Computed values

Crystal & Space group & System & Method & E$_f$ [eV atom⁻¹] \\
\hline
TlNi2Se3 & R-3m & - & DFT (PBE) & -0.3 \\
Ga$_5$NiNp & P4/mmm, No. 123 & - & DFT (r2SCAN) & -0.4 \\
Ni$_8$FeLaSi$_4$ & I4/mcm, No. 140 & - & DFT (r2SCAN) & -0.5 \\
MoCuK$_2$F$_6$ & Fm$\bar{3}$m, No. 225 & - & DFT (r2SCAN) & -2.5 \\
W$_3$Te$_2$S$_4$ & Cm, No. 8 & - & r2SCAN+D4 & -0.6 \\
Cu$_2$CsSb & I4$_1$/amd, No. 141 & - & HSEsol & -0.1 \\
ZrNi$_2$Te$_2$ & P$\bar{4}$m2, No. 115 & spin polarisation off & DFT (r2SCAN) & -0.6 \\
Na$_2$B$_3$F$_{11}$ & P1, No. 1 & - & DFT (r2SCAN) & -3.1 \\
Hf$_2$CS MAX phase & - & - & DFT (PBE) & -1.3 \\
LuFeCo & P4122 & - & DFT (r2SCAN) & -0.2 \\
RbScInSe3 & C2/m & - & r2SCAN+rVV10 & -1.4 \\
Cs$_2$PtAu$_2$C$_4$N$_4$ & C2/m, No. 12 & - & r2SCANh & 0.0 \\